SOGGA predicts that Mn_Bi (site 2 of 3) in Bi2Te (P-3m1) (1 in 24) (remark: doubtful: the moment doesn't fit the electron count, so bands are partly filled on this k-mesh) has a net spin moment of the cell of 4.665 μB and a largest spin moment on one atom of 4.201 μB.
r²SCAN predicts that Na_Zn in spinel Ga2ZnO4 (1 in 8) has a net spin moment of the cell of 1 μB and a largest spin moment on one atom of 0.080 μB.
PBEsol predicts that P substituting for Te (site 2 of 2) in LiHTe (Pmc21) (12.5% P) has a net spin moment of the cell of 1 μB and a largest spin moment on one atom of 0.280 μB.
LDA predicts that a neutral Sn vacancy (site 1 of 2) in HfSn3O8 (Immm) (24-atom cell) has a net spin moment of the cell of 3.986 μB and a largest spin moment on one atom of 0.650 μB.